Simulation summary

PET-MAD-S 1.6 (machine-learned potential) predicts that TiPtSi2 (Pmn21) (-3% biaxial strain in the (100) plane) has a volume per atom of 14.0 Å^3/atom.
SCAN predicts that PtNi$_{3}$SiGe$_{3}$ (#6) (+4.5% shear deformation between [100] and [010]) has a mean density of states in a window of roughly ±0.2 eV centred on E$_{F}$ of 0.336 states/eV per atom.